W on Hf's site next to Y on Hf's site in monoclinic HfO2 [P21/c] (charge -1, spin 1, about C1 symmetry, nucleus: W with 7 O at 1.99 to 2.19 Å, part of the defect and with the most spin) was studied in DD-PBE0 on HSE06 geometries (remark: transition-metal guests' couplings missed their lab check; much of the isotropic part may be the PAW potential's error; the PAW potential made test molecules' isotropic parts too large; the orbital term is left out, and may be large; the isotropic part lacks core polarization), where its ¹⁸³W isotropic hyperfine coupling constant equals -196 MHz.